First-principles data

According to LAK ΔSCF on r2SCAN geometries, an In atom (neighbours O at 2.05, 2.10, 2.14, 2.16, 2.41 and 2.60 Å; nearest metal Zn at 2.91 Å; 3.26 Å from the defect) at interstitial H (charge +1; as a hydroxyl; nearest metals Zn at 2.3 Å, In at 2.5 Å, Zn at 2.8 Å, In at 2.9 Å and Zn at 3.1 Å) in amorphous InGaZnO4 (cooled at 270 K/ps) (remark: not checked against measurements; a learned potential made the glass; without the cell's charged background, about 0.2 eV higher per unit of positive charge) has a XPS chemical shift ΔE$_b$ of the In 3d level relative to its mean in the defect-free film of 0.23 eV.